First-principles data

monoclinic PtNi₃Ge₂Si₂ (Pm) by LDA (remark: doubtful: it includes the strain energy of another functional's geometry) => formation energy from the elements -0.52 eV atom⁻¹
cubic Sr₂TiSnO₆ (Fm3̄m) by PBE (remark: doubtful: it includes the strain energy of another functional's geometry) => formation energy from the elements -2.63 eV atom⁻¹
HgZnSe2 (P-3m1) by rev-vdW-DF2 => formation energy from the elements -0.26 eV atom⁻¹
Pb2HfNbO6 (P4/mmm) by SevenNet-l3i5 (machine-learned potential) => formation energy from the elements -2.22 eV atom⁻¹
tetragonal Pb₂BiPO₆ (P4/mmm) by PBEsol => formation energy from the elements -1.06 eV atom⁻¹
tetragonal ZrNbO₄ (P4̄m2) by SevenNet-0 (machine-learned potential) => formation energy from the elements -2.81 eV atom⁻¹
tetragonal ordered Zr₀.₇₅Ti₀.₂₅O₂ (P4̄m2) by MACE-MPA-0+D3(BJ) (machine-learned potential) => formation energy from the elements -3.40 eV atom⁻¹
monoclinic ZrGeSiO₆ (P2) by PBE => formation energy from the elements -2.48 eV atom⁻¹
triclinic BAlSbAs (P1) by PBEsol => formation energy from the elements 0.14 eV atom⁻¹
Mn6AlIn (Pm-3) by PBE => formation energy from the elements 0.20 eV atom⁻¹
hexagonal TaMoTe₄ (P6̄m2) by PET-OMat-S (machine-learned potential) (remark: doubtful: it includes the strain energy of another functional's geometry) => formation energy from the elements -0.30 eV atom⁻¹
rhombohedral ZrNbCN (R3m) by PBEsol (remark: doubtful: it includes the strain energy of another functional's geometry) => formation energy from the elements -1.23 eV atom⁻¹
Li2TaNbO6 (R3) by PBEsol (remark: doubtful: it includes the strain energy of another functional's geometry) => formation energy from the elements -2.73 eV atom⁻¹
Co2OS (P3m1) by PBEsol => formation energy from the elements -0.57 eV atom⁻¹
tetragonal SrPbTi₂O₆ (P4/mmm) by PBE (remark: doubtful: it includes the strain energy of another functional's geometry) => formation energy from the elements -2.73 eV atom⁻¹
hexagonal Y₃Co₁₃C₂ (P6/mmm) by PBE => formation energy from the elements -0.14 eV atom⁻¹
trigonal Cd₂AsI (P3m1) by PW91 => formation energy from the elements -0.29 eV atom⁻¹
BaSr2Ru3O9 (Cmmm) by PBE => formation energy from the elements -1.78 eV atom⁻¹
hexagonal TaMoSe₂Te₂ (P6̄m2) by rev-vdW-DF2 => formation energy from the elements -0.53 eV atom⁻¹
Co2Ag2AlAs (P3m1) by optB86b-vdW => formation energy from the elements 0.06 eV atom⁻¹
cubic CsRbSnI₆ (F4̄3m) by MACE-MPA-0 (machine-learned potential) => formation energy from the elements -1.07 eV atom⁻¹
orthorhombic niobium pentoxide (Cmmm) by PBE (remark: doubtful: it includes the strain energy of another functional's geometry) => formation energy from the elements -2.67 eV atom⁻¹ [observed: Nb2O5 (phase not stated): formation enthalpy = -463.2 kcal/mol (298 K)]
cubic KMoIn₂F₆ (Fm3̄m) by PBEsol (remark: doubtful: it includes the strain energy of another functional's geometry) => formation energy from the elements -2.17 eV atom⁻¹
trigonal BeZnSeTe (P3m1) by PET-MAD-S 1.6 (machine-learned potential) => formation energy from the elements -0.61 eV atom⁻¹